Calculated properties

compound	symmetry	method	result
La4SbTe3	Cmmm	r2SCAN+rVV10	volume-normalised absorption cross-section of a small spherical particle in water over 400–700 nm 12 μm²/μm³; volume-normalised absorption cross-section of a small spherical particle in water over 700–1350 nm 22 μm²/μm³
Ca8Pt2Sn	C2/m	DFT (r2SCAN)	Ca–Pt nearest-neighbor distance 2.95 Å; Ca–Sn nearest-neighbor distance 3.29 Å